Calculated properties

Calculations on hexagonal WNi7 (#187) (-1.5% axial strain in the [1-100] direction) with PBEsol+DMFT yield a largest lasting moment of a d shell in the paramagnet of 0.293 μB, a largest instantaneous moment of a d shell of 1.044 μB and a mass enhancement of the quasiparticles of 1.631.
With PBEsol+DMFT, we obtain for orthorhombic LaRhSi2 (#63) (-1% axial strain in the [010] direction) a largest lasting moment of a d shell in the paramagnet of 0.044 μB, a largest instantaneous moment of a d shell of 1.153 μB and a mass enhancement of the quasiparticles of 1.020.
Calculations on tetragonal HfMn2AsP (#107) with PBEsol+DMFT yield a largest lasting moment of a d shell in the paramagnet of 0.343 μB, a largest instantaneous moment of a d shell of 1.872 μB and a mass enhancement of the quasiparticles of 1.388.
With PBEsol+DMFT, we obtain for rhombohedral Fe4ZnGa3 (#166) (-2.4% [1-100] uniaxial strain, lateral dimensions fixed) a largest lasting moment of a d shell in the paramagnet of 0.975 μB, a largest instantaneous moment of a d shell of 1.896 μB and a mass enhancement of the quasiparticles of 2.091.
With PBEsol+DMFT, we obtain for rhombohedral CoPd2PtSe6 (#148) a largest lasting moment of a d shell in the paramagnet of 0.309 μB, a largest instantaneous moment of a d shell of 1.430 μB and a mass enhancement of the quasiparticles of 1.170.
With PBEsol+DMFT, we obtain for MoS3 (Cmcm) a largest lasting moment of a d shell in the paramagnet of 0.076 μB, a largest instantaneous moment of a d shell of 1.754 μB and a mass enhancement of the quasiparticles of 1.051.
With PBEsol+DMFT, we obtain for trigonal Cr4Zn2CP (#164) a largest lasting moment of a d shell in the paramagnet of 1.251 μB, a largest instantaneous moment of a d shell of 2.427 μB and a mass enhancement of the quasiparticles of 1.865.
With PBEsol+DMFT, we obtain for monoclinic Ti4C2SnPb (#10) a largest lasting moment of a d shell in the paramagnet of 0.124 μB, a largest instantaneous moment of a d shell of 1.578 μB and a mass enhancement of the quasiparticles of 1.135.
With PBEsol+DMFT, we obtain for HfNbCPb (P-3m1) a largest lasting moment of a d shell in the paramagnet of 0.042 μB, a largest instantaneous moment of a d shell of 1.696 μB and a mass enhancement of the quasiparticles of 1.044.
With PBEsol+DMFT, we obtain for rhombohedral Pd3Pt2Ni3 (#160) a largest lasting moment of a d shell in the paramagnet of 0.600 μB, a largest instantaneous moment of a d shell of 1.066 μB and a mass enhancement of the quasiparticles of 2.027.
Calculations on tetragonal divanadium nitride (V2N) (#141) with PBEsol+DMFT yield a largest lasting moment of a d shell in the paramagnet of 0.250 μB, a largest instantaneous moment of a d shell of 1.837 μB and a mass enhancement of the quasiparticles of 1.361.
With PBEsol+DMFT, we obtain for monoclinic PtVMoS6 (#8) (under 2 GPa pressure) a largest lasting moment of a d shell in the paramagnet of 0.201 μB, a largest instantaneous moment of a d shell of 1.775 μB and a mass enhancement of the quasiparticles of 1.126.
Calculations on tetragonal BaYPdNiO5 (#99) (under 2.5 GPa pressure) with PBEsol+DMFT yield a largest lasting moment of a d shell in the paramagnet of 0.887 μB, a largest instantaneous moment of a d shell of 1.507 μB and a mass enhancement of the quasiparticles of 3.257.
Calculations on LiScRhPt (F-43m) with PBEsol+DMFT yield a largest lasting moment of a d shell in the paramagnet of 0.032 μB, a largest instantaneous moment of a d shell of 1.114 μB and a mass enhancement of the quasiparticles of 1.039.
Calculations on FeGaSi (C2/m) with PBEsol+DMFT yield a largest lasting moment of a d shell in the paramagnet of 0.497 μB, a largest instantaneous moment of a d shell of 1.725 μB and a mass enhancement of the quasiparticles of 1.635.
With PBEsol+DMFT, we obtain for tetragonal CoPt2Al5 (#139) a largest lasting moment of a d shell in the paramagnet of 0.117 μB, a largest instantaneous moment of a d shell of 1.367 μB and a mass enhancement of the quasiparticles of 1.121.
Calculations on orthorhombic MoNiAg2Al6 (#38) (-3% axial strain in the [100] direction) with PBEsol+DMFT yield a largest lasting moment of a d shell in the paramagnet of 0.085 μB, a largest instantaneous moment of a d shell of 1.643 μB and a mass enhancement of the quasiparticles of 1.069.
Calculations on LuCo3CuC (P6/mmm) (on the lattice of LaCo3CuC) with PBEsol+DMFT yield a largest lasting moment of a d shell in the paramagnet of 0.271 μB, a largest instantaneous moment of a d shell of 1.454 μB and a mass enhancement of the quasiparticles of 1.526.
Calculations on tetragonal Mo5W4Al (#123) (constrained to the Ta5W4Al lattice) with PBEsol+DMFT yield a largest lasting moment of a d shell in the paramagnet of 0.231 μB, a largest instantaneous moment of a d shell of 1.769 μB and a mass enhancement of the quasiparticles of 1.114.
Calculations on rutile ruthenium(IV) oxide (sheared by +4.5% between the [100] and [001] axes) with PBEsol+DMFT yield a largest lasting moment of a d shell in the paramagnet of 0.684 μB, a largest instantaneous moment of a d shell of 1.674 μB and a mass enhancement of the quasiparticles of 1.698.
Calculations on orthorhombic Co2Pt (#63) (-3.6% axial strain in the [100] direction) with PBEsol+DMFT yield a largest lasting moment of a d shell in the paramagnet of 0.965 μB, a largest instantaneous moment of a d shell of 1.686 μB and a mass enhancement of the quasiparticles of 2.310.
Calculations on rhombohedral Cu2CrBr6 (#146) (constrained to the Cu2CrCl6 lattice) with PBEsol+DMFT yield a largest lasting moment of a d shell in the paramagnet of 2.298 μB and a largest instantaneous moment of a d shell of 2.633 μB.
Calculations on cubic CaCoZn3 (#221) (under 15 GPa pressure) with PBEsol+DMFT yield a largest lasting moment of a d shell in the paramagnet of 0.077 μB, a largest instantaneous moment of a d shell of 1.198 μB and a mass enhancement of the quasiparticles of 1.114.
Calculations on rhodium metal (Rh) with PBEsol+DMFT yield a largest lasting moment of a d shell in the paramagnet of 0.129 μB, a largest instantaneous moment of a d shell of 1.327 μB and a mass enhancement of the quasiparticles of 1.223.